Computed values

formula	symmetry	system	method	remark	ΔE_sub [eV]
Sr5Ag2In	Fmmm	Ba substituting for Sr (9-fold site), 1 in 20	PET-OMAD-S (machine-learned potential)	-	0.12
rhombohedral CdCaC2O6	R-3, no. 148	point defect Lu_{Ca}, 1 in every 4 substituted	r²SCAN+rVV10	-	1.20
monoclinic Sb2AsS2	C2/m, no. 12	point defect Pt_{Sb} (3-fold site), 1 in every 12 substituted	r²SCAN+D3(BJ)	-	1.03
Fe5Al	C2/m	Mn substituting for Fe (next to 8 Fe), 1 in 20	MACE-MPA-0 (machine-learned potential)	-	0.28
rhombohedral SnVO2	R-3m, no. 166	point defect In_{Sn}, 1 in every 7 substituted	r²SCAN+rVV10	doubtful: the cells may differ in a second way, such as a distortion that only some of them made, so their differences needn't come from the stated change	-0.67
monoclinic Ga9Ag2Mg3	C2/m, no. 12	point defect Cu_{Ag}, 1 in every 4 substituted	r2SCAN	-	-0.23
post-perovskite MgGeO3	Cmcm	Mo substituting for Mg, 1 in 6	r2SCAN	-	6.10
rhombohedral Ir3Te8	-	point defect I_{Te} (4-fold site), 1 in every 32 substituted	PET-OMAD-S (machine-learned potential)	-	1.00
wurtzite ZnSe	-	point defect Ca_{Zn}, 1 in every 24 substituted	PBEsol	doubtful: it includes the strain energy of another functional's geometry	-1.62
monoclinic GaIn2PAs2	Pm, no. 6	point defect Sn_{As} (site 4 of 4), 1 in every 8 substituted	PET-OMat-S (machine-learned potential)	-	1.32
hexagonal Zn5Sr	P6/mmm, no. 191	point defect Pd_{Zn} (6-fold site), 1 in every 30 substituted	PBEsol	-	-0.78
Ca4IrO6	R-3c	Al substituting for Ir, 1 in 4	PBEsol	-	-5.29
orthorhombic Al2GaBP4	Amm2, no. 38	point defect Si_{Al}, 1 in every 8 substituted	OFR2	doubtful: it includes the strain energy of another functional's geometry	1.42
tetragonal ZnAg2GeTe4	I-4, no. 82	point defect Ga_{Ge}, 1 in every 4 substituted	r2SCAN	-	-0.57
tetragonal HgPdCs2Br6	I4/mmm, no. 139	point defect S_{Br} (next to 1 Pd), 1 in every 24 substituted	HSE06	-	1.94
AuIn2	P31m	Ag substituting for Au (site 1 of 2), 1 in 9	optB88-vdW	doubtful: it includes the strain energy of another functional's geometry	0.55
orthorhombic AgSe2NbO7	Cmcm, no. 63	point defect Sb_{Se}, 1 in every 8 substituted	optB88-vdW	doubtful: it includes the strain energy of another functional's geometry	-1.60
tetragonal In5Ti2	P4/mbm, no. 127	point defect Mn_{Ti}, 1 in every 8 substituted	r²SCAN+rVV10	doubtful: the cells may be in different spin or electronic states, so their differences needn't come from the stated change	0.53
triclinic ordered Si0.5Ge0.1875Sn0.3125	P1, no. 1	point defect Pb_{Si} (site 5 of 8), 1 in every 16 substituted	PET-OMat-S (machine-learned potential)	-	0.88
AlB2P3	P63mc	Si substituting for B (site 2 of 2), 1 in 16	BEEF-vdW	-	1.20
SnCdP2 chalcopyrite	-	point defect Mo_{Cd}, 1 in every 8 substituted	AM05	doubtful: it includes the strain energy of another functional's geometry	1.45
Cd2SnO4	Pbam	Se substituting for O (5-fold site), 1 in 16	optB86b-vdW	doubtful: it includes the strain energy of another functional's geometry	3.26
monoclinic La2C2N4O	C2/c, no. 15	point defect Sr_{La}, 1 in every 8 substituted	AM05	doubtful: it includes the strain energy of another functional's geometry	2.78
orthorhombic BiAg3Au4	Pmma, no. 51	point defect Cd_{Au} (site 1 of 2), 1 in every 16 substituted	PET-OMAD-S (machine-learned potential)	-	-0.20
Mn5Si3-type Y5Si3	-	point defect Cd_{Si}, 1 in every 18 substituted	PBEsol	-	1.83
tetragonal Ni2VSi3	P-4m2, no. 115	point defect Ti_{V}, 1 in every 4 substituted	PET-OMat-S (machine-learned potential)	-	-0.95
cubic Ni4PdV	F-43m, no. 216	point defect Au_{Pd}, 1 in every 4 substituted	HSE06	-	0.36
orthorhombic Co5Hf2B4	Fmmm, no. 69	point defect Mn_{Co} (site 1 of 3), 1 in every 15 substituted	r2SCAN	-	0.57
triclinic Zn6HgTe7	P1, no. 1	point defect I_{Te} (site 1 of 7), 1 in every 14 substituted	HSE06	doubtful: it includes the strain energy of another functional's geometry	1.20
TaW2	I4/mmm	Mo substituting for W, 1 in 18	r2SCAN	-	-0.11
monoclinic MgCaBa	C2/m, no. 12	point defect La_{Ca}, 1 in every 12 substituted	r²SCAN+D3(BJ)+SOC	doubtful: it includes the strain energy of another functional's geometry	0.45
monoclinic BiLuO3	Cc, no. 9	point defect Sb_{Bi} (3-fold site), 1 in every 8 substituted	r2SCAN	doubtful: it includes the strain energy of another functional's geometry	-0.33